Calculated properties

LAK with a full core hole on r2SCAN geometries gives an O atom (neighbours Ga at 1.93 Å (which has 4 O), Ga at 2.00 Å (6 O), In at 2.23 Å (5 O), In at 2.55 Å (5 O); 2.48 Å from the defect) at an O vacancy (charge 0; the missing O was bonded to 1 In, 1 Ga and 2 Zn; nearest metals Zn at 1.8 Å, Ga at 1.9 Å, In at 2.0 Å, Zn at 2.5 Å and Zn at 3.7 Å) in amorphous InGaZnO4 quenched at 270 K/ps (broadened by 1 eV, energy scale aligned to the experimental peak of ZnO) (remark: not checked against measurements; a learned potential made the glass) a peak cross-section of the O K-edge absorption (1st of 3 peaks) of 0.68 Mb, a peak cross-section of the O K-edge absorption (2nd of 3 peaks) of 0.81 Mb and a peak cross-section of the O K-edge absorption (3rd of 3 peaks) of 0.73 Mb.